DFT results

the Boltzmann equation for a metal (r²SCAN, scaled by Ziman's formula, with PBEsol's spin-orbit correction) gives BaPd$_2$Sn in Pmmn, no. 59 a phonon-limited resistivity at 77 K by Ziman's formula in r2SCAN, with any correction for spin-orbit coupling of 7.52 μΩ cm.

r²SCAN gives NiSn(BO$_3$)$_2$ in R$\bar{3}$, no. 148 a volume of 9.4 Å³ per atom.

r²SCAN+U gives IrVO5 in C2/c a bulk modulus of 66 GPa.

r²SCAN+rVV10 predicts that the Zr$_6$CN$_3$(20$\bar{2}$5) surface in R3, no. 146 has a surface energy of 2.49 J/m².

ensemble Monte Carlo (on r²SCAN's valleys corrected by HSE06) predicts that KCuZrSe3 in Cmcm (remark: with imaginary phonons left out, with couplings borrowed from higher states, still rising where the simulation ends) has a maximum drift velocity of electrons of 0.61 10⁷ cm/s.

r²SCAN+rVV10 predicts that the Tm$_2$Hg(101) surface in I4/mmm, no. 139 has a surface energy of 1.37 J/m².

r²SCAN predicts that La$_2$Sc$_2$O$_5$ in Imma, no. 74 has a width of the hyperbolic range of photon energy of 0.00 eV, a chroma C* of 6, a lightness L* of 47, a redness a* of 4, a yellowness b* of 5 and a share of sunlight that a flat surface absorbs of 80 %.

TASK gives orthorhombic Ca$_2$Ge a computed band gap of 1.15 eV.

Boltzmann equation in the hybrid HSE06 predicts that NiAs-type MgSe in P63/mmc (temperature: 300) has a mean lattice thermal conductivity at 300 K by the Boltzmann equation in HSE06 of 4.67 W/(m K), a lattice thermal conductivity in its worst direction at 300 K by the Boltzmann equation in HSE06 of 4.08 W/(m K), a ratio of the best direction's lattice thermal conductivity to the worst's at 300 K by the Boltzmann equation in HSE06 of 1.44, a mean width of the phonons, as a share of their frequency, at 300 K by the Boltzmann equation in HSE06 of 3.03 % and a share of the lattice thermal conductivity that is tunnelling between modes at 300 K by the Boltzmann equation in HSE06 of 3.55 %.

r²SCAN+U gives NaMnVO$_4$ in Pnma, no. 62 a density of 3.70 g/cm³ and an energy above competing phases of -14 meV/atom.

strained cells' stresses (r²SCAN) gives AgHg2AlS4 in I-4 a longitudinal modulus, as AMSET was given it of 87 GPa.

r²SCAN+rVV10 predicts that BaZnSiO$_4$ in P6$_3$, no. 173 has a formation energy of -2.83 eV per atom.

HSE06 with spin-orbit coupling where it matters, at 300 K predicts that TlIBr in I4/mmm (carriers: electrons) has a density-of-states mass of the electrons in HSE06 of 0.87 mₑ.

r²SCAN predicts that the (10-10) surface of HfMoC2 in P63/mmc has a surface energy of 2.94 J/m².

r²SCAN predicts that CaFe2O4-type NaTi$_2$O$_4$ has a spin polarisation of the current, negative for the minority spin of 100 %, a lowest plasma frequency of any direction of 0.64 eV, a highest plasma frequency of any direction of 2.62 eV, a resistivity times mean free path of 39.8 10⁻¹⁶ Ω m², a resistivity times mean free path, along the best axis of 17.1 10⁻¹⁶ Ω m² and a resistivity times mean free path, along the worst axis of 123.4 10⁻¹⁶ Ω m².

r²SCAN+rVV10 gives the (110) surface of PrNi2Bi2 in P4/nmm (no spin) a work function of 3.79 eV.

r²SCANh gives Cu$_2$ZnSiTe$_3$S in Cm, no. 8 a volume of 24.1 Å³ per atom.

phonons at Γ and the response to a field (r²SCAN) gives CaLu2O4 in Pnma a static permittivity, as AMSET was given it of 28.6 and a polar phonon's effective energy of 57 meV.

r²SCAN+rVV10 gives MgHgS2 in P-4m2 a lattice thermal conductivity in its best direction at 300 K by the Boltzmann equation in r2SCAN of 2.77 W/(m K) and a rise in the lattice thermal conductivity in r2SCAN with dispersion forces at 300 K with one isotope of each element of 1.3 %.

r²SCAN+rVV10 predicts that BaLaO in P4/nmm has a volume of 38.4 Å³ per atom.

r²SCAN predicts that powellite (CaMoO$_4$) has an electronic permittivity of 3.75, a lowest optical vibration at Γ of 113 cm⁻¹ and a highest vibration at Γ, with the longitudinal shift of 916 cm⁻¹.

ensemble Monte Carlo (on r²SCAN's valleys corrected by HSE06) predicts that NaAs in P21/c (remark: with couplings borrowed from higher states) has a fall of the electrons' velocity between the field of its maximum and twice that field of 15 %, a maximum drift velocity of electrons of 0.65 10⁷ cm/s, a field at which electrons reach 90% of their maximum velocity of 42 kV/cm, an electron mobility along the field by Monte Carlo of 210 cm²/(V s), a mean energy of electrons at 100 kV/cm of 0.204 eV and a mean velocity of electrons over their first 50 nm at 100 kV/cm of 0.80 10⁷ cm/s.

r²SCAN predicts that Co$_3$Te$_8$ in R$\bar{3}$, no. 148 (remark: the magnetic order is undecided) has a largest atomic moment of 0.57 μB, a magnetisation of 0.04 T, a size of the spin polarisation at Fermi level of 88 % and a lead of parallel spins over the best other order of 3 meV per magnetic atom.

r²SCAN+U gives BaMn$_2$(PO$_4$)$_2$ in R$\bar{3}$, no. 148 (remark: without scattering by spins) a lattice thermal conductivity along a at 300 K by the Boltzmann equation in r2SCAN+U of 2.69 W/(m K), a lattice thermal conductivity along b at 300 K by the Boltzmann equation in r2SCAN+U of 2.69 W/(m K), a lattice thermal conductivity along c at 300 K by the Boltzmann equation in r2SCAN+U of 1.45 W/(m K), a lattice thermal conductivity in its best direction at 300 K by the Boltzmann equation in r2SCAN+U of 2.69 W/(m K) and a mean lattice thermal conductivity with one isotope of each element at 300 K by the Boltzmann equation in r2SCAN+U of 2.28 W/(m K).